LuZrGe (P4/nmm), at the lattice parameters of ScZrGe | HSE06 | calculated band gap: 0.00 eV